## surface reaction Ta(CH₃)(NH₃)Cl₂* → Ta(CH₃)Cl₂* + NH₃* on the N termination of ε-phase TaN(101̄1)
r²SCAN+rVV10//rev-vdW-DF2 results
remark: this method puts whole depositions too far uphill
reaction energy with each species adsorbed separately: -0.61 eV

## CoSi₂(111) with Si–Co–Si trilayer termination and 16.4 S atoms nm⁻² adsorbed on the initially clean surface, A = 1.10 nm² per surface cell
r²SCAN+rVV10 results
remark: a rebuilt layer, which a real surface needn't reach; from a provisional projection
initial-state average ICOHP of the back bonds to Co left unbroken, for surface Si that gains 1 added S neighbors: -1.97 eV
avg. ICOHP (Si–Co back bonds, intact), after modification, surface Si bound to 1 added S: -1.99 eV

## m-hafnium dioxide, Si dopant on a Hf site paired with a Ta dopant on a Hf site, charge 0, spin 1/2, about C1 symmetry, nucleus: O with 1 Si at 1.67 Å and 2 Hf at 2.11 to 2.17 Å, 1.67 Å from the atom with the most spin
DD-PBE0 on HSE06 geometries results
isotropic hyperfine interaction with the oxygen-17 nucleus: -50.5 MHz
uniaxial hyperfine constant b of the oxygen-17 nucleus (A∥ = a + 2b): -9.30 MHz
eQV_zz/h at the ¹⁷O nucleus: -2.98 MHz
site spin magnetisation (Voronoi-cell integration): 0.055 electrons

## hydroxylated bixbyite Y2O3(111), with 3.1 bridging OH per nm², etch step HBr(g) → Br (on 1 Y) + H (on 1 O) (HBr splitting its H-Br bond, starting over Y and O), A = 1.94 nm² per surface cell
HSE06-D3(BJ)//r²SCAN+rVV10 results
remark: not checked against measurements
reaction energy from the separated reactants to the product: -2.57 eV

## silicon carbodiimide nitride (Aea2), Mo dopant on a Si site, Δμ_i = 0 for all elements, relative to the elemental phases
HSE06 results
remark: a hybrid suits this metal reservoir poorly; not checked against measurements
formation energy for E_F in the middle of the band gap: 4.06 eV
ground-state defect charge for E_F − E_V = E_g/2: 0.00 e
formation energy at the VBM for charge state +2: 1.25 eV
formation energy at the VBM for charge state +1: 2.05 eV
formation energy at the VBM for charge state 0: 4.06 eV
formation energy at the VBM for charge state -1: 7.79 eV

## earliest first-order saddle point in the aqueous F⁻ cleavage of the Si-Si linkage of Si(SiH₃)F₂-SiH₃, a cluster representing silicon, 2 further explicit waters, etchant at 1 mol/L, associative path; at this point: Si-F forms
B3LYP-D4/C-PCM results
length of the Si–Si bond to the leaving group: 2.370 Å
magnitude of the imaginary vibrational frequency: 117 cm-1
forming Si–F bond distance: 2.392 Å
angle between the forming bond and the leaving-group bond: 180 °

## amorphous In-Ga-O with In:Ga = 1:1, O atom (bonded to 3 In and 1 Ga; to 2 In and 1 Ga without the defect; 3.77 Å from the defect) at an O vacancy holding one H (charge +1; as H on metal; the missing O was bonded to 3 In and 1 Ga; nearest metals In at 2.0 Å, In at 2.1 Å, Ga at 2.4 Å, In at 2.6 Å and In at 3.8 Å)
HSE06 on r²SCAN geometries results
remark: such values missed their lab check; a learned potential made the glass
NQCC C_Q for ¹⁷O: -3.12 MHz

## reaction of aqueous H₃PO₄ with Ga(OH)₂(H₂O)-OZn(OH)(H₂O)₂ (a model cluster for oxides of In, Ga, Zn or Sn, including IGZO and ITO) that breaks the Ga-O bond, 3 extra explicit H2O, [etchant] = 1 M, direct route, no adduct
PBE0-D3(BJ)/SMD//B3LYP-D4 results
remark: this method missed its lab check; the change with temperature is unreliable; another path, with a much lower barrier, may be taken instead; the metal has fewer neighbors than in many solids, so may react far more easily than its film; the metal may hold too few waters; ωB97M-V's barriers on metals are below measured ones; forms with a further bridge, which can be much lower, were left out
log10(k_Eyring/s⁻¹) per bond at 80 °C with 1 mol/L etchant: 6.3
log10(k_Eyring/s⁻¹) per bond at 160 °C with 1 mol/L etchant: 7.5

## amorphous Ga-Zn-O with Ga:Zn = 1:5, O atom (bonded to 4 Zn at 1.96 to 2.06 Å) (the lower in coupling of 2 such), melt-quench model no. 5, without defects
r²SCAN with semicore states results
remark: such values missed their lab check; a learned potential made the glass
NQCC C_Q for ¹⁷O: 2.14 MHz

## a-HfO₂-coated a-Al₂O₃, O atom (bonded to 4 Al at 1.81 to 2.04 Å; 4.4 Å from the defect's centre; 4.1 Å into the amorphous Al2O3 from the interface) at an O vacancy (charge +2; 3.1 Å into the amorphous Al2O3 from the interface) in a stack
r²SCAN ΔSCF on HSE06 geometries results
remark: atoms' shifts narrowly missed their lab check; one small model of the interface; atoms move off their sites; the defect has rebonded away from its first site
O 1s core-electron binding energy shift (ΔCEBE), zeroed at the interior average of the amorphous Al₂O₃ film without the defect: 1.52 eV

## Rh(100) with adsorbed AlCl
RPBE//rev-vdW-DF2 results
remark: the same calculation in rev-vdW-DF2 missed its lab check
adsorption energy ΔE_ads (exothermic negative): -3.31 eV
ΔE_f (vs. Al(s), HCl(g), H₂(g)): -2.97 eV

## cobalt monosilicide (P2₁3), free-standing (111) slab, 0.76 nm thick,, asymmetric 12-layer slab, Co-terminated top cut 0.71 Å above the underlying Si layer, ordered F adlayer of 3 atoms nm⁻² on top
PBEsol on rescaled r²SCAN geometries results
remark: not checked against measurements
adsorption energy per F atom relative to ½ F₂ (negative = bound, no ZPE): -3.56 eV